{"formula": "Tl4V2O7", "sg": "P-3m1", "case": "(10-11) surface, ending in 2 O over Tl", "xc": "r2SCAN", "O surface-atom displacement along the outward normal, referenced to the slab center [Å]": -0.14}
{"formula": "trigonal Mn-Ni-Al compound MnNi3Al2(0001)", "sg": "P-3m1", "case": "outermost layer a half layer of Ni, subsurface Al", "xc": "r2SCAN", "Ni surface-atom displacement along the outward normal, referenced to the slab center [Å]": -0.31}
{"formula": "Ca3Sn2O7", "sg": "Cmc21", "case": "(100) surface, ending in O over Ca", "xc": "r2SCAN", "O surface-atom displacement along the outward normal, referenced to the slab center [Å]": -0.02}
{"formula": "tetragonal ZnCaSbF(102)", "sg": "P4/nmm", "case": "outermost layer ZnF, subsurface Sb", "xc": "r2SCAN", "Zn surface-atom displacement along the outward normal, referenced to the slab center [Å]": -0.27, "F surface-atom displacement along the outward normal, referenced to the slab center [Å]": -0.21}